Si dangling bond back-bonded to one Ge, one O and one Si near the interface of HfO<sub>2</sub>/SiO<sub>2</sub> on Si<sub>0.75</sub>Ge<sub>0.25</sub>(001) pseudomorphically strained to Si, 0.6 Å into the Si0.75Ge0.25 from interface 1, the upper (001) face of Si0.75Ge0.25 against SiO2, total charge 0, reaction: Si• + NH3 → Si-NH2 + H | LC-ωPBE (remark: one path at one site in one model; the bonds that change differ from those named; the released atom ends up bonded, not free; not checked against measurements) | apparent activation energy relative to the separated neutral dangling bond and gas-phase NH<sub>3</sub> 0.78 eV
near-interfacial dangling bond on a C atom that replaces a top-layer Si and bonds to three other C atoms in SiO<sub>2</sub>-covered polar-face 4H-SiC (model 4), 0.9 Å into the 4H-SiC from interface 1, the Si face, (0001), of 4H-SiC against SiO2, total charge 0, reaction: among the atoms of C• + NH3, a step that breaks Si-N and forms C-N | HSE06 hybrid DFT (remark: one path at one site in one model; a more direct path may be much lower; not checked against measurements) | apparent activation energy relative to the separated neutral dangling bond and gas-phase NH<sub>3</sub> 1.25 eV
Si_3≡Si• centre near the interface of SiO<sub>2</sub> on Si<sub>0.75</sub>Ge<sub>0.25</sub>(001) strained to Si, 0.8 Å into the Si0.75Ge0.25 from interface 2, total charge 0, reaction: Si• + NH3 → Si-NH2 + H | RPBE (remark: one path at one site in one model; the bonds that change differ from those named; the released atom ends up bonded, not free; not checked against measurements) | apparent activation energy relative to the separated neutral dangling bond and gas-phase NH<sub>3</sub> 1.80 eV
Si dangling bond back-bonded to three O atoms near the Si(001)/SiO<sub>2</sub> interface, model 2, 2.6 Å into the amorphous SiO2 from interface 1, total charge 0, reaction: Si• + NH3 → Si-NH2 + H | r2SCAN+rVV10 (remark: one path at one site in one model; the released atom ends up bonded, not free; an end point may not be fully relaxed; a higher saddle may be missing; more than one step, with one saddle converged; not checked against measurements) | apparent activation energy relative to the separated neutral dangling bond and gas-phase NH<sub>3</sub> 0.62 eV
Si DB with N_2O backbonding near the Si<sub>4</sub>O<sub>5</sub>N<sub>2</sub>/Si(001) interface, 1.9 Å into the amorphous Si4O5N2 from interface 1, total charge 0, reaction: Si• + NH3 → Si-NH2 + H | HSE06 hybrid DFT (remark: one path at one site in one model; the bonds that change differ from those named; the released atom ends up bonded, not free; not checked against measurements) | apparent activation energy relative to the separated neutral dangling bond and gas-phase NH<sub>3</sub> 0.40 eV | E<sub>FS</sub> relative to neutral DB + NH<sub>3</sub>(g) -0.82 eV
threefold-coordinated Si atom with one dangling bond and three Si neighbours, near the interface between HfO<sub>2</sub> and Si(001), 0.7 Å into the Si from interface 2, the lower (001) face of Si against HfO2, total charge 0, reaction: Si• + NH3 → Si-NH2 + H | LC-ωPBE (remark: one path at one site in one model; the released atom ends up bonded, not free; more than one step, with one saddle converged; not checked against measurements) | apparent activation energy relative to the separated neutral dangling bond and gas-phase NH<sub>3</sub> 0.46 eV
Si_2O≡Si dangling bond near the Si(001)/Al<sub>2</sub>O<sub>3</sub> interface, 0.6 Å into the Si from interface 1, the upper (001) face of Si against Al2O3, total charge 0, reaction: Si• + NH3 → Si-NH2 + H | HSE06 hybrid DFT (remark: one path at one site in one model; the bonds that change differ from those named; the released atom ends up bonded, not free; not checked against measurements) | apparent activation energy relative to the separated neutral dangling bond and gas-phase NH<sub>3</sub> 0.73 eV | E<sub>FS</sub> relative to neutral DB + NH<sub>3</sub>(g) 0.47 eV
Si DB with N_2O backbonding near the Si<sub>2</sub>N<sub>2</sub>O/Si(001) interface, 3.4 Å into the amorphous Si2N2O from interface 2, total charge 0, reaction: Si• + NH3 → Si-NH2 + H | HISS (remark: one path at one site in one model; the bonds that change differ from those named; the released atom ends up bonded, not free; an end point may not be fully relaxed; not checked against measurements) | apparent activation energy relative to the separated neutral dangling bond and gas-phase NH<sub>3</sub> 1.83 eV
Ga DB (As_2O back-bonded) near Al<sub>2</sub>O<sub>3</sub>/GaAs(001) with Ga termination, 0.5 Å into the GaAs from interface 2, the lower cation-terminated (001) face of GaAs against Al2O3, total charge 0, reaction: Ga• + NH3 → Ga-NH2 + H | HSE06 hybrid DFT (remark: one path at one site in one model; the released atom ends up bonded, not free; not checked against measurements) | apparent activation energy relative to the separated neutral dangling bond and gas-phase NH<sub>3</sub> 1.34 eV | E<sub>FS</sub> relative to neutral DB + NH<sub>3</sub>(g) 0.91 eV